DFT results

compound & system & functional & remark & result \\
\hline
ZnEt2 adsorbed on diamond(111), with one H on each top C atom & coverage 1.14 per nm², intact & rev-vdW-DF2//r2SCAN+rVV10 & not checked against measurements & adsorption energy, negative when adsorption is favourable -0.41 eV \\
SF$_6$ adsorbed on a bare GaAs(110) slab & 0.74 intact molecules per nm² & r2SCAN+rVV10 & this method missed its lab check; at best metastable, as a reacted form is lower in r2SCAN+rVV10 & adsorption energy, negative when adsorption is favourable -0.28 eV \\
NO adsorbed on the bare (111) facet of Al & 0.91 intact molecules per nm² & rev-vdW-DF2 & the same calculation in r2SCAN+rVV10 missed its lab check; at best metastable, as a reacted form is lower in r2SCAN+rVV10 & adsorption energy, negative when adsorption is favourable -2.95 eV \\
CO adsorbed on Ru/Si-terminated CsCl-type RuSi(110) precovered with 8.2 SiCl per nm² & 0.97 nm² cell & RPBE//rev-vdW-DF2 & the same calculation in rev-vdW-DF2 missed its lab check on clean surfaces; the layer rearranges into a lower form than its reference; the search may have missed a lower arrangement of the layer; the layer is metastable & surface binding energy of the adsorbate, E$_b$ (negative if bound) -0.09 eV; shift in adsorption energy vs. the clean surface (positive if weaker) 1.31 eV \\
Al(CH3)2Cl adsorbed on Al/Rh-terminated RhAl(110) precovered with 3.0 PF3 per nm² & 1.01 nm² cell & r2SCAN+rVV10//rev-vdW-DF2 & the same calculation in rev-vdW-DF2 missed its lab check on clean surfaces & surface binding energy of the adsorbate, E$_b$ (negative if bound) -1.72 eV; shift in adsorption energy vs. the clean surface (positive if weaker) 0.14 eV \\
NHNH adsorbed on the Rh (100) facet & - & optB88-vdW//rev-vdW-DF2 & the same calculation in rev-vdW-DF2 missed its lab check & surface binding energy of the adsorbate, E$_b$ (negative if bound) -3.05 eV; energy of formation from NH$_3$(g) and H$_2$(g) 0.13 eV \\
F$_2$ adsorbed on fluorinated rutile TiO$_2$(110) with 5.2 terminal and 5.2 bridging F per nm² & 0.87 intact molecules per nm² & RPBE-D3//r2SCAN+rVV10 & not checked against measurements; depends on the slab's thickness; the surface is metastable, as it has a lower form; at best metastable, as a reacted form is lower in r2SCAN+rVV10 & adsorption energy, negative when adsorption is favourable -0.06 eV \\
SiHCl$_3$* on Si-terminated tetragonal WSi$_2$(112) with O* preadsorbed at 12.9 nm⁻² & surface cell area 1.24 nm² & r2SCAN+rVV10//rev-vdW-DF2 & the same calculation in rev-vdW-DF2 missed its lab check on clean surfaces; the surface itself rearranges; may include a further rebuilding of the surface & surface binding energy of the adsorbate, E$_b$ (negative if bound) -0.56 eV; shift in adsorption energy vs. the clean surface (positive if weaker) -0.14 eV \\
Zr(NMe2)4 adsorbed on a free monolayer of WS2 & 0.72 intact molecules per nm² & HSE06-D3//r2SCAN+rVV10 & not checked against measurements & adsorption energy, negative when adsorption is favourable -1.23 eV \\
O3 adsorbed on Ir(111) precovered with 1.9 (EtCp) per nm² & 1.61 nm² cell & optB88-vdW//rev-vdW-DF2 & the same calculation in rev-vdW-DF2 missed its lab check on clean surfaces; includes a transfer of charge that depends on the cell, and is probably overstated; an adsorbed state may be short-lived; only a state on top of the layer, and a chemisorbed one may have been missed; it may split as it lands & surface binding energy of the adsorbate, E$_b$ (negative if bound) -0.94 eV \\
GaCl3 adsorbed on bare monoclinic ZrO2(-111) & coverage 0.75 per nm², intact & RPBE-D3//r2SCAN+rVV10 & not checked against measurements; counts from the monomer, though the vapour can be largely dimers & adsorption energy, negative when adsorption is favourable -2.26 eV \\
HCl/Si-terminated NiSi$_2$(111) with an Cl precoverage of 5.2 nm⁻² & surface cell area 1.15 nm² & r2SCAN+rVV10//rev-vdW-DF2 & the same calculation in rev-vdW-DF2 missed its lab check on clean surfaces & surface binding energy of the adsorbate, E$_b$ (negative if bound) -0.32 eV; shift in adsorption energy vs. the clean surface (positive if weaker) -0.12 eV \\